crystal	system	theory	remark	result
decomposition of surface-bound Al(CH3)I to surface-bound Al(CH3) and iodine adatom on Mo(321)	-	harmonic transition-state theory on r²SCAN+rVV10//rev-vdW-DF2	the same calculation in rev-vdW-DF2 missed its lab check on barriers; no saddle, as the path falls straight to the products; a reactant or product has no intact minimum	log10 of the backward rate constant in s⁻¹ (300 °C, per site at unit coverages) 11.0
reaction SiH3SiHSiH3* → SiH3SiH* + SiH3* on Si/Ti-terminated C54-TiSi2(131) (axes a < b < c)	-	harmonic transition-state theory on rev-vdW-DF2	this method missed its lab check on barriers; an adsorbate has partly split; the saddle has no imaginary mode on a rigid slab; the barrier may be too low, as DFT didn't follow the whole path	log10 of the backward rate constant in s⁻¹ (300 °C, per site at unit coverages) 4.7
*SiFI3 → *SiFI2 + *I on t-WSi2(112) (tetragonal phase, Si-terminated)	-	harmonic transition-state theory on optB88-vdW//rev-vdW-DF2	the same calculation in rev-vdW-DF2 missed its lab check on barriers; the surface itself rearranges; the saddle is mainly another motion than the bond's breaking	log10 of the backward rate constant in s⁻¹ (300 °C, per site at unit coverages) -3.2
the reaction Ir(MeCp)(chd)* + O* → Ir(cyclo[C(CH2)CHCHCHCH])(chd)* + OH* on Ir(211)	chd: 1,3-cyclohexadiene	harmonic transition-state theory on RPBE//rev-vdW-DF2	a pose with a barely broken bond is lower	log10 of the backward rate constant in s⁻¹ (300 °C, per site at unit coverages) -14.0
the reaction MoO2Br2* + Si* → MoO2Br* + SiBr* on Si-terminated tetragonal MoSi2(112)	-	harmonic transition-state theory on optB88-vdW//rev-vdW-DF2	the same calculation in rev-vdW-DF2 missed its lab check on barriers; the surface itself rearranges	log10 of the backward rate constant in s⁻¹ (300 °C, per site at unit coverages) 0.4
decomposition of surface-bound RuH2(PF3)2 to surface-bound RuH(PF3)2 and hydrogen adatom on Ru(0001)	-	harmonic transition-state theory on RPBE//rev-vdW-DF2	a bond is so stretched that an adsorbate may be little more than its pieces; a ligand is bound by another atom than usual	log10 of the backward rate constant in s⁻¹ (300 °C, per site at unit coverages) 10.9
dissociation of adsorbed CHCC into adsorbed CH and C2 on the Si-terminated NbSi2(10-12) surface	-	harmonic transition-state theory on r²SCAN+rVV10//rev-vdW-DF2	the same calculation in rev-vdW-DF2 missed its lab check on barriers	log10 of the backward rate constant in s⁻¹ (300 °C, per site at unit coverages) 3.8
MoO2(NH)Br* → MoO2NBr* + H* on the Mo/N-terminated β-Mo2N(001) surface	-	harmonic transition-state theory on RPBE//rev-vdW-DF2	-	log10 of the backward rate constant in s⁻¹ (300 °C, per site at unit coverages) 1.8
the reaction HCl* + O* → OH* + Cl* on Al-terminated γ-TiAl(110)	-	harmonic transition-state theory on r²SCAN+rVV10//rev-vdW-DF2	the same calculation in rev-vdW-DF2 missed its lab check on barriers; a lower minimum than the products' lies just after the saddle; the slab's lower magnetic state isn't used	log10 of the backward rate constant in s⁻¹ (300 °C, per site at unit coverages) 10.0
reaction HCl* → Cl* + H* on Al-terminated θ-CuAl2(001) precovered with 9.6 Cl per nm²	lateral cell area: 1.46 nm²	harmonic transition-state theory on optB88-vdW//rev-vdW-DF2	the same calculation in rev-vdW-DF2 missed its lab check on clean surfaces' barriers; the surface itself rearranges; an adsorbed state may be short-lived; the layer has a lower arrangement that the search missed; may include a further rebuilding of the surface	log10 of the backward rate constant in s⁻¹ (300 °C, per site at unit coverages) -1.6
*SiHCl3 → *SiCl3 + *H on the Co/Si-terminated CoSi(100) facet	-	harmonic transition-state theory on rev-vdW-DF2	this method missed its lab check on barriers; it probably has a faster way to split; an earlier saddle may be higher; further bonds break past the saddle	log10 of the backward rate constant in s⁻¹ (300 °C, per site at unit coverages) 8.7; log10 of the reaction probability per collision from the gas (300 °C) 0.0
*SiH2CH2CHCH2 → *SiHCH2CHCH2 + *H on the Ni/Si-terminated NiSi(111) facet	-	harmonic transition-state theory on r²SCAN+rVV10//rev-vdW-DF2	the same calculation in rev-vdW-DF2 missed its lab check on barriers; the surface itself rearranges; the barrier may be too low, as DFT didn't follow the whole path	log10 of the backward rate constant in s⁻¹ (300 °C, per site at unit coverages) 3.8
reaction Si2H6* + Cl* → SiH3SiH2* + HCl* on Si-terminated TaSi2(10-12)	-	harmonic transition-state theory on RPBE//rev-vdW-DF2	a lower path, on which other bonds change too, may exist	log10 of the backward rate constant in s⁻¹ (300 °C, per site at unit coverages) 2.9